First-principles data

When gaseous iPrOH (name: isopropanol) is calculated with ωB97X-D3(BJ), the smallest carbon-hydrogen bond distance is 1.092 Å, the largest bond distance r(C–H) is 1.100 Å, the shortest C–C bond length is 1.518 Å, the maximum carbon-carbon bond distance is 1.523 Å, the C–O bond length is 1.428 Å and the O–H bond length is 0.961 Å.
When gaseous THF (name: tetrahydrofuran) is calculated with ωB97X-D3(BJ), the smallest carbon-hydrogen bond distance is 1.100 Å, the largest bond distance r(C–H) is 1.107 Å, the d(C–C) is 1.531 Å and the C–O bond length is 1.429 Å.
When gaseous nacnac (name: the neutral radical of the N,N'-dimethyl-2,4-pentanediiminato ligand) is calculated with ωB97X-D3(BJ), the smallest carbon-hydrogen bond distance is 1.093 Å, the largest bond distance r(C–H) is 1.106 Å, the smallest carbon-nitrogen bond distance is 1.301 Å, the largest bond distance r(C–N) is 1.448 Å, the shortest C–C bond length is 1.436 Å and the maximum carbon-carbon bond distance is 1.518 Å.
When gaseous CH3CF=CH2⁺ (doublet, cation of: 2-fluoropropene) is calculated with ωB97X-D3(BJ), the smallest carbon-hydrogen bond distance is 1.084 Å, the largest bond distance r(C–H) is 1.100 Å, the shortest C–C bond length is 1.415 Å, the maximum carbon-carbon bond distance is 1.459 Å and the C–F bond length is 1.286 Å.
We ran ωB97X-D3(BJ) on gaseous Hdmpd (name: 2,4-dimethyl-1,3-pentadiene) and found that its smallest carbon-hydrogen bond distance is 1.093 Å, its largest bond distance r(C–H) is 1.103 Å, its shortest C–C bond length is 1.341 Å and its maximum carbon-carbon bond distance is 1.511 Å.
We ran ωB97X-D3(BJ) on gaseous NMe3 (name: trimethylamine) and found that its smallest carbon-hydrogen bond distance is 1.101 Å, its largest bond distance r(C–H) is 1.113 Å and its C–N bond length is 1.452 Å.
We ran ωB97X-D3(BJ) on gaseous HNEtMe (name: ethylmethylamine) and found that its smallest carbon-hydrogen bond distance is 1.101 Å, its largest bond distance r(C–H) is 1.113 Å, its d(C–C) is 1.522 Å, its C–N bond length is 1.457 Å and its N–H bond length is 1.014 Å.